First-principles data

Within TASK, Sr3CaS4 (Cmmm) is found to have a calculated excess of the least direct gap over the band gap in TASK of 0.00 eV. Within TASK, SnNa4Se4 (P-421c, tetragonal) is found to have a calculated excess of the least direct gap over the band gap in TASK of 0.00 eV. Within TASK, ZrBaN2 (P4/nmm, tetragonal) is found to have a calculated excess of the least direct gap over the band gap in TASK of 0.00 eV. Ba2GeAs2 (P21/c) was studied in TASK, where its calculated excess of the least direct gap over the band gap in TASK equals 0.25 eV.